Computed values

Q: What does r2SCAN+rVV10 give for SiO2(001) (P41212) with a cubic InP(110) overlayer, coincidence cell 3?
A: The minimum interfacial distance is 2.08 Å and the interfacial dipole energy is -2.46 eV.

Q: What does r2SCAN+rVV10 give for stannite Ag2ZnSnS4(001) with a fcc Au(100) overlayer?
A: The minimum interfacial distance is 2.44 Å and the interfacial dipole energy is 0.306 eV.

Task: estimate the r2SCAN+rVV10 result for kesterite Cu2ZnSnS4(100) with an orthorhombic Cs2S3(010) overlayer, coincidence cell 2.
Answer: minimum interfacial distance 2.17 Å

Q: What does r2SCAN+rVV10 give for monoclinic Ba3P14(011) with a hexagonal Mg(0001) overlayer?
A: The minimum interfacial distance is 2.55 Å and the interfacial dipole energy is 0.328 eV.

Task: estimate the r2SCAN+rVV10 result for δ-ZnCl2(110) with an orthorhombic Co2Si(001) overlayer.
Answer: minimum interfacial distance 2.21 Å and interfacial dipole energy -1.04 eV

Q: What does r2SCAN+rVV10 give for orthorhombic CsCuO(110) with an orthorhombic CuTe(001) overlayer?
A: The minimum interfacial distance is 3.69 Å and the interfacial dipole energy is 2.97 eV.

Q: What does r2SCAN+rVV10 give for rhombohedral SrNiF6(11-20) with a cubic TiN(100) overlayer?
A: The minimum interfacial distance is 1.78 Å and the interfacial dipole energy is -4.61 eV.

Q: What does r2SCAN+rVV10 give for tetragonal ZnSnAs2(100) with a cubic TiN(100) overlayer?
A: The minimum interfacial distance is 2.21 Å and the interfacial dipole energy is -1.08 eV.

Q: What does r2SCAN+rVV10 give for trigonal SiO2(10-10) with a loellingite FeAs2(010) overlayer?
A: The minimum interfacial distance is 1.94 Å.

Task: estimate the r2SCAN+rVV10 result for Pnma Ru2Si(010) on Fd-3m Gd2Sn2O7(110).
Answer: minimum interfacial distance 1.66 Å and interfacial dipole energy 1.03 eV

Task: estimate the r2SCAN+rVV10 result for trigonal BaMg2Bi2(0001) with a hexagonal Zr(0001) overlayer.
Answer: minimum interfacial distance 2.88 Å and interfacial dipole energy 1.20 eV

Task: estimate the r2SCAN+rVV10 result for P-3m1 MgO2H2(0001) on P3221 SiO2(10-10).
Answer: minimum interfacial distance 1.44 Å